Simulation summary

crystal  space group  system  theory  result
H1 S1 Tl1  Cmc21, no. 36  -  vdW-DF-cx  net magnetic moment 0.00 μB/atom
Hg1 Tl3  R-3m, no. 166  -  r2SCAN+rVV10  density 12.11 g/cm³; energy above competing phases 27 meV/atom; cohesive energy 1.94 eV/atom; states at Fermi level 0.52 per eV per atom
Pb(SCN)Cl  Pnma  -  DFT-r2SCAN  net magnetic moment 0.00 μB/atom
3R-ZrCl2  -  -  r2SCAN+D4  net magnetic moment 0.00 μB/atom
Ba2Cu2ZrS5  C2/m  -  DFT-r2SCAN  electronic permittivity 7.94
Ag1 Cd1 O4 V1  Fdd2, no. 43  -  DFT-r2SCAN  calculated least direct gap 1.88 eV
claudetite II (As2O3)  -  -  DFT-r2SCAN  net magnetic moment 0.00 μB/atom
Sn2SeS  Pmn21  -  r2SCAN+rVV10  formation energy -0.50 eV/atom
NaLi2H3  Immm  -  r2SCANh  calculated least direct gap 4.55 eV; density 1.08 g/cm³
Au4 Si2 Y1  Cmmm, no. 65  -  DFT-r2SCAN  formation energy -0.47 eV/atom
Be1 O7 W2  Pnn2, no. 34  -  DFT-r2SCAN  calculated band gap 3.24 eV
Cl2 O11 Te4 Zr2  P-1, no. 2  -  r2SCAN+rVV10  net magnetic moment 0.00 μB/atom
Al2 Mg1 Ni1  Cmcm, no. 63  compare: mixture  BEEF-vdW against the same mixture  energy in BEEF-vdW above the mixture of its competing phases 22 meV per atom
Bi1 Br2 O2 Y1  Pmma, no. 51  -  r2SCAN+rVV10  Fröhlich coupling α of the electrons 2.51; binding of the electrons' large polaron 88.8 meV; Fröhlich coupling α of the holes 3.29; binding of the holes' large polaron 117.7 meV; static permittivity behind the polarons 20.2; mean energy of the longitudinal polar phonons 35 meV
Cs2 Pt1 Sb2  Cmcm, no. 63  -  r2SCAN+rVV10 with independent particles and r2SCAN+rVV10's gap  electronic permittivity by independent particles 10.59; spread of the onset of absorption between polarisations 0.16 eV
Br2 H12 Sr7  P-6, no. 174  -  r2SCAN, of the electrons alone, at long wavelengths  refractive index 1.941; birefringence 0.020
MnNiP  P-62m  -  DFT-r2SCAN  spin polarisation of the current, negative for the minority spin 0.0 %; lowest plasma frequency of any direction 1.59 eV; highest plasma frequency of any direction 2.00 eV; resistivity times mean free path 37.5 10⁻¹⁶ Ω m²; resistivity times mean free path, along the best axis 33.1 10⁻¹⁶ Ω m²; resistivity times mean free path, along the worst axis 51.1 10⁻¹⁶ Ω m²
Ce1 N1 P1 Ru1  P4/nmm, no. 129  -  DFT-r2SCAN  formation energy -1.34 eV/atom
Lu2 Ni1 Pd1  P4/mmm, no. 123  -  anisotropic Eliashberg theory in r2SCAN  superconducting temperature by anisotropic Eliashberg theory in r2SCAN 0.0 K
Cl1 H1 Yb1  P4/nmm, no. 129  -  DFT-r2SCAN  highest vibration at Γ, without the longitudinal shift 1049 cm⁻¹; frequency of the strongest infrared line 868 cm⁻¹; share of the strongest infrared line in the strength of all 63 %; strength of the strongest infrared line 1334 km/mol per formula unit; strength per volume of all the infrared lines 43.41 km/mol per Å³
Al1 O6 Sb2 Sc1  R3, no. 146  -  r2SCAN with spin-orbit coupling  spin splitting at the valence edge in r2SCAN 0.000 meV; Rashba coefficient of the valence edge in r2SCAN 0.04 eV Å; spin splitting at the conduction edge in r2SCAN 40 meV; valley splitting of the valence edge in r2SCAN 0.000 meV
B4 Co1 Mo2  Immm, no. 71  -  DFT-r2SCAN  volume 9.2 Å³/atom
In2 Mg1 O8 Si2  P21/c, no. 14  -  r2SCAN, averaged at 300 K  mean hole mass 7.49 mₑ
Re1 Tc2 Ti1  Fm-3m, no. 225  -  linear response in r2SCAN  electron-phonon coupling λ 0.80